Simulation summary

Ag diffusion along the (112̄1)[11̄00] symmetric tilt grain boundary in hcp Ru was studied in r2SCAN meta-GGA (remark: this method missed its lab check), where its migration barrier of the pair of substitutional Ag and a vacancy on Ru sites (along [1-100]) equals 1.73 eV and its migration barrier of the pair of substitutional Ag and a vacancy on Ru sites (along [11-2-6]) equals 1.74 eV.